Simulation summary

low-density a-InGaZnO4 (ρ = 4.75 g/cm³), O atom (of a hydroxyl; neighbours Zn at 2.00 Å (which has 4 O), Ga at 2.17 Å (5 O), In at 2.17 Å (5 O); H at 0.977 Å; 0.98 Å from the defect) at interstitial H (charge -1; as a hydroxyl; nearest metals Zn at 2.3 Å, In at 2.6 Å, In at 2.7 Å, In at 2.8 Å and Ga at 2.9 Å) by r2SCAN meta-GGA (remark: such values missed their lab check; a learned potential made the glass; metals trap two of the electrons, and in HSE06 such forms are almost never as stable as charge +1; includes a lasting rearrangement of the glass) -> C_Q(¹⁷O) -6.25 MHz, asymmetry parameter of the nuclear quadrupole interaction 0.29
amorphous In-Ga-Zn oxide (In:Ga:Zn = 2:1:1), O atom (bonded to 2 Ga and 2 Zn; 2.71 Å from the defect) at an O vacancy holding one H (charge -1; as H on metal; the missing O was bonded to 1 In and 2 Ga; nearest metals Ga at 1.9 Å, In at 2.0 Å, Ga at 2.7 Å, Zn at 3.1 Å and Zn at 3.3 Å) by LAK on r2SCAN geometries (remark: such values missed their lab check; a learned potential made the glass; it may ionize in a larger cell; metals trap two of the electrons, and in HSE06 such forms are almost never as stable as charge +1) -> C_Q(¹⁷O) -3.47 MHz
amorphous mixed oxide of indium, gallium and zinc in the atomic proportions 2:2:1, O atom (bonded to 1 In, 2 Ga and 1 Zn; 3.34 Å from the defect) at interstitial H (charge -1; as a hydroxyl; nearest metals Ga at 2.4 Å, In at 2.4 Å, Zn at 2.5 Å, Zn at 2.7 Å and In at 3.1 Å) by LAK on r2SCAN geometries (remark: such values missed their lab check; a learned potential made the glass; metals trap two of the electrons, and in HSE06 such forms are almost never as stable as charge +1; includes a lasting rearrangement of the glass) -> C_Q(¹⁷O) -2.51 MHz
amorphous mixed oxide of indium, gallium and zinc in the atomic proportions 10:1:1, O atom (bonded to 4 In at 2.15 to 2.63 Å), quenched structure 2, no defects by r2SCAN with semicore states (remark: such values missed their lab check; a learned potential made the glass) -> C_Q(¹⁷O) 0.79 MHz